## V_O near the interface of m-ZrO2 (001) over amorphous SiO2, 0.8 Å into the monoclinic ZrO2 from interface 2, at a site bonded to 2 Zr
DFT-HSE06 results
remark: one site in one model; this method missed its lab check
isotropic Zr-91 hyperfine coupling constant of the atom with the largest spin density, charge state -1: -29.8 MHz